First-principles data

- YSc<sub>4</sub>Mg<sub>2</sub> (space group Cmmm, #65): DFT-r2SCAN width of the hyperbolic region 0.00 eV, average imaginary part of the interband relative permittivity (800–2500 nm) 41
- Nb<sub>3</sub>Pd<sub>2</sub> (space group I4/mmm, #139): DFT-r2SCAN width of the hyperbolic region 0.00 eV, average imaginary part of the interband relative permittivity (800–2500 nm) 49
- SrAg<sub>3</sub>Al (space group Cmcm, #63): DFT-r2SCAN width of the hyperbolic region 0.00 eV, average imaginary part of the interband relative permittivity (800–2500 nm) 47
- Ag2Zn5 (space group C2/m): DFT-r2SCAN width of the hyperbolic region 0.00 eV, average imaginary part of the interband relative permittivity (800–2500 nm) 40
- Ca3TiTa3N8 (space group R-3m): DFT-r2SCAN width of the hyperbolic region 0.00 eV, average imaginary part of the interband relative permittivity (800–2500 nm) 2.3
- TiNi2Pd3 (space group Cmmm): DFT-r2SCAN width of the hyperbolic region 0.00 eV, average imaginary part of the interband relative permittivity (800–2500 nm) 45
- La4Y3In4 (space group Immm): DFT-r2SCAN width of the hyperbolic region 0.00 eV, average imaginary part of the interband relative permittivity (800–2500 nm) 35
- Ba2AuBi5 (space group I4mm): r²SCAN+rVV10 width of the hyperbolic region 0.00 eV, average imaginary part of the interband relative permittivity (800–2500 nm) 44